Simulation summary

With r²SCAN+rVV10 with HSE06 band edges, we obtain for chromium at an interstitial site in wurtzite CdSe (P63mc, No. 186) (Δμi = 0 for all elements, relative to the elemental phases) (remark: a lower state may be missing; not checked against measurements) a defect formation energy at mid-gap of 0.90 eV and a stable charge state q at midgap EF of 2 e.
Calculations on substitutional arsenic on the gallium site in β-Ga2O3 (C2/m, No. 12) (Wyckoff letter i, multiplicity 4, first shell of 6 O, mean neighbour distance 2.00 Å, atoms exchanged with the pure elements) with rev-vdW-DF2 with HSE06 band edges (remark: not checked against measurements) yield a defect formation energy at mid-gap of 2.03 eV and a stable charge state q at midgap EF of 2 e.
With r²SCAN with HSE06 band edges, we obtain for substitutional zinc on the lithium site in ferroelectric LiNbO3 (R3c, No. 161) (Δμi = 0 for all elements, relative to the elemental phases) (remark: not checked against measurements) a defect formation energy at mid-gap of 0.86 eV and a stable charge state q at midgap EF of 1 e.
With r²SCAN with HSE06 band edges, we obtain for Zn on Ge's site in GeSi3 (P-4m2) (an ordered alloy, with the pure elements as reservoirs) (remark: not checked against measurements) a defect formation energy at mid-gap of 1.96 eV and a stable charge state q at midgap EF of -2 e.
With HSE, we obtain for silicon at an interstitial site in GaSb (gallium antimonide) (Δμi = 0 for all elements, relative to the elemental phases) (remark: an unsure finite-size correction; a lower state may be missing; not checked against measurements) a defect formation energy at mid-gap of 3.52 eV, a stable charge state q at midgap EF of 2 e, a formation energy at the VBM for charge state +2 of 2.64 eV, a formation energy at the VBM for charge state +1 of 3.23 eV and a formation energy at the VBM for charge state 0 of 3.87 eV.
With r²SCAN with HSE06 band edges, we obtain for sodium at an interstitial site in AlN (aluminum nitride) (Δμi = 0 for all elements, relative to the elemental phases) (remark: a lower state may be missing; not checked against measurements) a defect formation energy at mid-gap of 4.67 eV and a stable charge state q at midgap EF of 1 e.
Calculations on copper at an interstitial site in CuAu-ordered GaAlAs2 (ordered compound, μi set to the pure elements) with HSE (remark: a lower state may be missing; not checked against measurements) yield a defect formation energy at mid-gap of 1.25 eV, a stable charge state q at midgap EF of 1 e, a formation energy at the VBM for charge state +1 of 0.32 eV and a formation energy at the VBM for charge state 0 of 2.00 eV.
Calculations on substitutional lithium on the silicon site in 3C-SiC (Δμi = 0 for all elements, relative to the elemental phases) with HSE (remark: not checked against measurements) yield a defect formation energy at mid-gap of 6.04 eV, a stable charge state q at midgap EF of 0.00 e, a formation energy at the VBM for charge state +1 of 5.68 eV, a formation energy at the VBM for charge state 0 of 6.04 eV, a formation energy at the VBM for charge state -1 of 7.26 eV and a formation energy at the VBM for charge state -2 of 8.95 eV.
With HSE, we obtain for substitutional tungsten on the strontium site in cubic SrTiO3 (Δμi = 0 for all elements, relative to the elemental phases) (remark: a hybrid suits this metal reservoir poorly; not checked against measurements) a defect formation energy at mid-gap of 1.51 eV, a stable charge state q at midgap EF of 4 e, a formation energy at the VBM for charge state +4 of -5.15 eV and a formation energy at the VBM for charge state +2 of 0.51 eV.
With rev-vdW-DF2 with HSE06 band edges, we obtain for substitutional tin on the antimony site in AlSb (aluminum antimonide) (Δμi = 0 for all elements, relative to the elemental phases) (remark: not checked against measurements) a defect formation energy at mid-gap of 0.78 eV and a stable charge state q at midgap EF of -1 e.
Calculations on substitutional bismuth on the gallium site in monoclinic GaAl7N8 (gallium aluminum nitride) (Cm, No. 8) (ordered compound, μi set to the pure elements) with HSE (remark: not checked against measurements) yield a defect formation energy at mid-gap of 6.00 eV, a stable charge state q at midgap EF of 1 e, a formation energy at the VBM for charge state +2 of 1.44 eV, a formation energy at the VBM for charge state +1 of 3.38 eV, a formation energy at the VBM for charge state 0 of 6.00 eV and a formation energy at the VBM for charge state -1 of 10.74 eV.
With rev-vdW-DF2 with HSE06 band edges, we obtain for substitutional bromine on the oxygen site in rhombohedral ZnInGaO4 (zinc indium gallium oxide) (R3m, No. 160) (3a site coordinated by 1 Ga and 3 Zn, average neighbour distance 1.98 Å, with elemental reservoirs) (remark: not converged with the cell's size; not checked against measurements) a defect formation energy at mid-gap of 2.12 eV and a stable charge state q at midgap EF of 1 e.